At the HSE level, the (0001) surface plane of hexagonal lanthanum tribromide (P6_3/m, No. 176) (11.1 Å thick) shows an ionization potential of 7.27 eV.

According to GGA-PBEsol, Pd8Al2Sb (C2/m, No. 12) has a density of states within about 0.4 eV of the Fermi level of 0.427 states/eV per atom, a shear modulus (Hill average) of 42.40 GPa, a Young's modulus (Hill average) of 117.2 GPa, a Poisson's ratio (Hill average) of 0.382, a longitudinal speed of sound in a polycrystal of 4.636 km/s and a transverse speed of sound in a polycrystal of 2.024 km/s.